Simulation summary

wurtzite Al0.67Sc0.33N with Ti on 4.17% of the cation sites and C on 4.17% of the anion sites, stress-free, one quasi-random Al30Sc16Ti2C2N46 cell, uniform polarization reversal through the layered hexagonal structure; r²SCAN (remark: not checked against measurements); energy barrier for polarization reversal: 81.1 meV per formula unit; E_reversed − E_initial (dopants fixed in place): 9.3 meV per formula unit; ferroelectric polarization P_s along c, half of the total reversal 2P_s: 106.6 μC cm⁻²
wurtzite AlN with Zn on 8.33% of the cation sites and Zr on 8.33% of the cation sites, stress-free, one quasi-random Al40Zn4Zr4N48 cell, uniform polarization reversal through the layered hexagonal structure; HSE06 on r2SCAN+rVV10 geometries (remark: not checked against measurements); energy barrier for polarization reversal: 185.4 meV per formula unit
polar orthorhombic (Pca21) Hf0.5Zr0.5O2 with Ce on 6.25% of the cation sites, (001) film at -2% biaxial strain, one quasi-random Hf15Zr15Ce2O64 cell, uniform polarization reversal with oxygen crossing the cation planes, through Pbcm; r²SCAN (remark: not checked against measurements); energy barrier for polarization reversal: 137.3 meV per formula unit; E_reversed − E_initial (dopants fixed in place): -0.2 meV per formula unit; ferroelectric polarization P_s along c, half of the total reversal 2P_s: 68.4 μC cm⁻²
wurtzite AlN with Lu on 16.7% of the cation sites, (0001) film at +3% biaxial strain, one quasi-random Al40Lu8N48 cell, lowest unconstrained path found for polarization reversal in 48 formula units; HSE06 on r2SCAN+rVV10 geometries (remark: not checked against measurements); energy barrier for polarization reversal: 59.4 meV per formula unit
polar orthorhombic (Pca21) HfO2 with Si on 6.25% of the cation sites, (001)-oriented film at 0% epitaxial strain, biaxial, one Hf30Si2O64 special quasirandom structure, uniform switching through the t-phase; HSE06 on r2SCAN+rVV10 geometries (remark: not checked against measurements; the tetragonal structure is distorted); energy barrier for polarization reversal: 30.4 meV per formula unit
wurtzite AlN with Sc on 27.1% of the cation sites, (0001) film at -1% biaxial strain, one quasi-random Al35Sc13N48 cell, uniform polarization reversal through the layered hexagonal structure; LDA (remark: not checked against measurements); energy barrier for polarization reversal: 301.5 meV per formula unit; E_reversed − E_initial (dopants fixed in place): 2.7 meV per formula unit
polar orthorhombic (Pca21) HfO2 with Al on 6.25% of the cation sites, Ce on 3.12% of the cation sites and compensating vacancies on 1.56% of the O sites, stress-free, one quasi-random Hf29Al2CeO63 cell, uniform polarization reversal through the tetragonal structure; r2SCAN+rVV10 (remark: not checked against measurements; the tetragonal structure is distorted); energy barrier for polarization reversal: 51.0 meV per formula unit; E_reversed − E_initial (dopants fixed in place): 19.3 meV per formula unit; ferroelectric polarization P_s along c, half of the total reversal 2P_s: 46.0 μC cm⁻²
wurtzite-type Al0.83Sc0.17N with indium substituted on 4.17% of the cation sites, zero pressure, single Al38Sc8In2N48 SQS realization, uniform (no nucleation or domain walls) switching through the layered hexagonal structure; LDA (remark: not checked against measurements); energy barrier for polarization reversal: 138.1 meV per formula unit; E_reversed − E_initial (dopants fixed in place): 0.7 meV per formula unit; ferroelectric polarization P_s along c, half of the total reversal 2P_s: 124.5 μC cm⁻²
wurtzite GaN, (0001) film at +3% biaxial strain, lowest unconstrained path found for polarization reversal in 48 formula units; LDA (remark: not checked against measurements); energy barrier for polarization reversal: 107.8 meV per formula unit
polar orthorhombic (Pca21) Hf0.5Zr0.5O2 with Ca on 3.12% of the cation sites, compensating vacancies on 1.56% of the O sites and uncompensated vacancies on 1.56% of the O sites, stress-free, one quasi-random Zr16Hf15CaO62 cell, uniform polarization reversal with oxygen crossing the cation planes, through Pbcm; LDA (remark: not checked against measurements); energy barrier for polarization reversal: 146.6 meV per formula unit; E_reversed − E_initial (dopants fixed in place): 9.6 meV per formula unit; ferroelectric polarization P_s along c, half of the total reversal 2P_s: 66.4 μC cm⁻²
wurtzite-type AlN with lanthanum substituted on 16.7% of the cation sites, (0001) layer, 0% biaxial strain, one quasi-random Al40La8N48 structure, lowest polarization-inversion path found with no constraint on the path, 48 formula units; r2SCAN+rVV10 (remark: not checked against measurements); energy barrier for polarization reversal: 44.3 meV per formula unit
polar orthorhombic (Pca21) Hf0.5Zr0.5O2 with Zn on 3.12% of the cation sites and compensating vacancies on 1.56% of the O sites, zero stress, single Zr16Hf15ZnO63 SQS, homogeneous polarization switching via the tetragonal phase; LDA (remark: not checked against measurements); energy barrier for polarization reversal: 40.5 meV per formula unit; E_reversed − E_initial (dopants fixed in place): 9.2 meV per formula unit; ferroelectric polarization P_s along c, half of the total reversal 2P_s: 52.0 μC cm⁻²
wurtzite-type GaN with scandium substituted on 50% of the cation sites, uniform switching path through layered-hexagonal, (0001) film, ε_biax = -1%, one quasirandom Ga24Sc24N48 cell; r²SCAN (remark: not checked against measurements); energy barrier for polarization reversal: 244.0 meV per formula unit; E_reversed − E_initial (dopants fixed in place): 1.3 meV per formula unit
polar orthorhombic (Pca21) ZrO2 with Be on 3.12% of the cation sites and compensating vacancies on 1.56% of the O sites, unstressed, a single quasi-random Zr31BeO63 supercell, uniform P reversal in which polar and spacer layers trade places; LDA (remark: not checked against measurements); energy barrier for polarization reversal: 19.2 meV per formula unit; E_reversed − E_initial (dopants fixed in place): -6.7 meV per formula unit; ferroelectric polarization P_s along c, half of the total reversal 2P_s: 48.8 μC cm⁻²
wurtzite-type Al0.67Sc0.33N with boron substituted on 12.5% of the cation sites, zero pressure, single Al26Sc16B6N48 SQS realization, uniform (no nucleation or domain walls) switching through the layered hexagonal structure; LDA (remark: not checked against measurements); energy barrier for polarization reversal: 148.4 meV per formula unit; E_reversed − E_initial (dopants fixed in place): 36.8 meV per formula unit
polar orthorhombic (Pca21) ZrO2 with Ce on 12.5% of the cation sites, with the dopants clustered on neighbouring sites, stress-free, Zr28Ce4O64 cell, uniform polarization reversal with oxygen crossing the cation planes, through Pbcm; r²SCAN (remark: not checked against measurements); energy barrier for polarization reversal: 144.8 meV per formula unit; E_reversed − E_initial (dopants fixed in place): 0.0 meV per formula unit; ferroelectric polarization P_s along c, half of the total reversal 2P_s: 72.5 μC cm⁻²
polar orthorhombic (Pca21) HfO2 with Ce on 6.25% of the cation sites, (001) layer, -1% biaxial strain, one quasi-random Hf30Ce2O64 structure, lowest polarization-inversion path found with no constraint on the path, 32 formula units; r²SCAN (remark: not checked against measurements); energy barrier for polarization reversal: 39.3 meV per formula unit
polar orthorhombic (Pca21) ZrO2 with Ce on 6.25% of the cation sites, (111)-oriented film at -2% epitaxial strain, biaxial, one Zr30Ce2O64 special quasirandom structure, uniform switching through the t-phase; HSE06 on r2SCAN+rVV10 geometries (remark: not checked against measurements); energy barrier for polarization reversal: 27.6 meV per formula unit
noncentrosymmetric orthorhombic Pca2₁ polymorph of HfO2, (111) orientation, +3% biaxial strain, uniform P reversal, polar ↔ spacer layer exchange; GGA-PBEsol (remark: not checked against measurements); energy barrier for polarization reversal: 45.3 meV per formula unit; ferroelectric polarization P_s along c, half of the total reversal 2P_s: 45.0 μC cm⁻²
substoichiometric polar Pca2_1 HfO2 with uncompensated oxygen vacancies occupying 1.56% of the O sublattice, (111) film at 0% biaxial strain, Hf32O63 cell, uniform polarization reversal through the tetragonal structure; r2SCAN+rVV10 (remark: not checked against measurements); energy barrier for polarization reversal: 83.5 meV per formula unit; E_reversed − E_initial (dopants fixed in place): 0.0 meV per formula unit; ferroelectric polarization P_s along c, half of the total reversal 2P_s: 54.6 μC cm⁻²; spontaneous polarization P_s perpendicular to the film plane: 31.9 μC cm⁻²
Gd,Si-codoped polar orthorhombic (Pca2_1) ZrO2 with Gd on 12.5% and Si on 6.25% of the cation sites and compensating vacancies on 3.12% of the O sites, fully relaxed, one Zr26Gd4Si2O62 SQS, lowest unconstrained polarization switching pathway found for 32 f.u.; LDA (remark: not checked against measurements; the polar phase is strongly distorted; may be too low); energy barrier for polarization reversal: 73.2 meV per formula unit
polar orthorhombic (Pca21) HfO2 with Mg on 3.12% of the cation sites and compensating vacancies on 1.56% of the O sites, Hf31MgO63 SQS (one configuration), (111) film strained biaxially by -3%, collective polarization reversal, anions crossing the cation planes, Pbcm-mediated; LDA (remark: not checked against measurements); energy barrier for polarization reversal: 134.6 meV per formula unit; E_reversed − E_initial (dopants fixed in place): 0.6 meV per formula unit; ferroelectric polarization P_s along c, half of the total reversal 2P_s: 65.7 μC cm⁻²
polar orthorhombic (Pca21) HfO2 with Cd on 3.12% of the cation sites and compensating vacancies on 1.56% of the O sites, fully relaxed, one Hf31CdO63 SQS, lowest unconstrained polarization switching pathway found for 32 f.u.; HSE06 on r2SCAN+rVV10 geometries (remark: not checked against measurements); energy barrier for polarization reversal: 63.9 meV per formula unit
polar orthorhombic (Pca21) ZrO2 with Ni on 9.38% of the cation sites and compensating vacancies on 4.69% of the O sites, zero stress, single Zr29Ni3O61 SQS, homogeneous polarization switching via the tetragonal phase; r2SCAN+rVV10 (remark: not checked against measurements; probably an upper bound); energy barrier for polarization reversal: 19.5 meV per formula unit
wurtzite GaN with Be on 2.08% of the cation sites and O on 2.08% of the anion sites, stress-free, one quasi-random Ga47BeN47O cell, lowest unconstrained path found for polarization reversal in 48 formula units; r2SCAN+rVV10 (remark: not checked against measurements); energy barrier for polarization reversal: 119.3 meV per formula unit
polar orthorhombic (Pca21) ZrO2 with Ge on 6.25% of the cation sites, Zr30Ge2O64 SQS (one configuration), (111) film strained biaxially by -2%, collective polarization reversal, anions crossing the cation planes, Pbcm-mediated; GGA-PBEsol (remark: not checked against measurements); energy barrier for polarization reversal: 117.5 meV per formula unit; E_reversed − E_initial (dopants fixed in place): -11.0 meV per formula unit; ferroelectric polarization P_s along c, half of the total reversal 2P_s: 74.0 μC cm⁻²
polar orthorhombic (Pca21) Hf0.5Zr0.5O2 with Gd on 6.25% of the cation sites, Ti on 3.12% of the cation sites and compensating vacancies on 1.56% of the O sites, stress-free, one quasi-random Zr15Hf14Gd2TiO63 cell, uniform polarization reversal with the polar and spacer layers swapping roles; LDA (remark: not checked against measurements); energy barrier for polarization reversal: 26.4 meV per formula unit; E_reversed − E_initial (dopants fixed in place): 10.2 meV per formula unit; ferroelectric polarization P_s along c, half of the total reversal 2P_s: 50.2 μC cm⁻²
Hf0.5Zr0.5O2:(Lu,Ta) in the polar Pca2₁ phase, on 12.5% and 12.5% of cation sites respectively, unstressed, a single quasi-random Hf12Zr12Lu4Ta4O64 supercell, uniform P reversal in which polar and spacer layers trade places; r²SCAN (remark: not checked against measurements; another path to the same state is lower); energy barrier for polarization reversal: 47.6 meV per formula unit
polar orthorhombic (Pca21) ZrO2 with Y on 3.12% of the cation sites and F on 1.56% of the anion sites, zero stress, single Zr31YO63F SQS, homogeneous polarization switching via the tetragonal phase; GGA-PBEsol (remark: not checked against measurements); energy barrier for polarization reversal: 40.7 meV per formula unit; E_reversed − E_initial (dopants fixed in place): 2.9 meV per formula unit; ferroelectric polarization P_s along c, half of the total reversal 2P_s: 52.4 μC cm⁻²
polar orthorhombic (Pca21) ZrO2 with Te on 12.5% of the cation sites, cell relaxed to zero stress, single Zr28Te4O64 SQS, all units switched together through Pbcm, oxygen penetrating the cation planes; r2SCAN+rVV10 (remark: not checked against measurements); energy barrier for polarization reversal: 155.6 meV per formula unit; E_reversed − E_initial (dopants fixed in place): -1.2 meV per formula unit; ferroelectric polarization P_s along c, half of the total reversal 2P_s: 74.1 μC cm⁻²
vacancy-compensated Mg-doped wurtzite Al0.67Sc0.33N (Mg on 6.25% of cation sites, vacancies on 2.08% of N sites), zero pressure, single Al29Sc16Mg3N47 SQS realization, uniform (no nucleation or domain walls) switching through the layered hexagonal structure; r2SCAN+rVV10 (remark: not checked against measurements); energy barrier for polarization reversal: 75.6 meV per formula unit; E_reversed − E_initial (dopants fixed in place): 18.7 meV per formula unit
wurtzite-type GaN with boron substituted on 4.17% of the cation sites, (0001) layer, +3% biaxial strain, one quasi-random Ga46B2N48 structure, lowest polarization-inversion path found with no constraint on the path, 48 formula units; r2SCAN+rVV10 (remark: not checked against measurements); energy barrier for polarization reversal: 100.5 meV per formula unit